{"compound": "Ba6SeTe3S2", "space_group": "C2, No. 5", "method": "DD-r²SCANH", "theoretical E_gap [eV]": 2.9}
{"compound": "Y3CuAl5", "space_group": "P-62m", "method": "LDA", "theoretical E_gap [eV]": 0.0}